Simulation summary

According to r2SCAN, CoSnAs [P2$_{1}$/c, no. 14] has a number of electrons in occupied 3d states per Co atom of 8.0, a Co 3d-band center vs. E$_{F}$ (occupied states) of -1.63 eV, a number of electrons in occupied 5s states per Sn atom of 1.6, a Sn 5s-band center vs. E$_{F}$ (occupied states) of -6.73 eV, a number of electrons in occupied 5p states per Sn atom of 2.4 and a Sn 5p-band center vs. E$_{F}$ (occupied states) of -3.16 eV.
According to r2SCAN, ScTiTaO$_{6}$ [P4$_{2}$nm, no. 102] has a number of electrons in occupied 2p states per O atom of 4.9 and a normalized first moment of the occupied O 2p projected density of states about the VBM of -2.67 eV.
At the r2SCAN+rVV10 level, InAlTe$_{3}$ [Cc, no. 9] shows a number of electrons in occupied 5s states per In atom of 1.1, a normalized first moment of the occupied In 5s projected density of states about the VBM of -6.08 eV, a number of electrons in occupied 5p states per In atom of 1.7, a number of electrons in occupied 3p states per Al atom of 1.8, a number of electrons in occupied 5s states per Te atom of 1.7 and a normalized first moment of the occupied Te 5s projected density of states about the VBM of -10.97 eV.
According to r2SCAN+rVV10, La$_{6}$Bi$_{3}$AsTe$_{2}$ [C2/m, no. 12] has a number of electrons in occupied 5d states per La atom of 2.0, a number of electrons in occupied 4f states per La atom of 0.2, a La 4f-band center vs. E$_{F}$ (occupied states) of -1.91 eV, a number of electrons in occupied 6s states per Bi atom of 1.6, a Bi 6s-band center vs. E$_{F}$ (occupied states) of -10.74 eV and a number of electrons in occupied 6p states per Bi atom of 3.7.